Computed values

According to r²SCAN shifted to the HSE06 gap, scheelite-type NaNdMo2O8 has a static refractive index n(0) of 2.06, an ε_inf of 4.25, a RI at 589 nm of 2.11, a double refraction at long wavelengths of 0.058, a birefringence Δn at 589 nm of 0.063 and a νd of 28.
According to r²SCAN+U, MnV(P2O7)2 (P1) has a VB effective density of states at 300 K of 5.5e+20 per cm³, a ΔE to next VB (same spin) of 0.80 eV and an energy distance to the opposite-spin VBM of 0.85 eV.